DFT results

Calculations on a Si vacancy near the interface of pseudomorphic Si0.5Ge0.5 on Si(001) (2.1 Å into the Si0.5Ge0.5 from interface 1, at a site bonded to 1 Ge + 3 Si) with TASK (remark: one site in one model; shallow levels aren't counted) yield a q(E<sub>F</sub> = E<sub>VBM</sub>), Si<sub>0.5</sub>Ge<sub>0.5</sub> of 0.00 e and a stable defect charge state at E<sub>F</sub> = E<sub>C</sub> of Si<sub>0.5</sub>Ge<sub>0.5</sub> of -2 e.